{"formula": "MgIn2Se4", "sg": "Fd-3m", "xc": "r2SCAN's harmonic phonons, and in part a learned potential's expansion of a structure that it relaxed and DFT didn't", "zero-point renormalization of the band gap (r2SCAN phonons) [meV]": -108, "band-gap shift ΔE_g at 300 K from the static-lattice value, using r2SCAN phonons [meV]": -235, "band gap temperature coefficient near 300 K (r2SCAN phonons) [meV/K]": -0.608}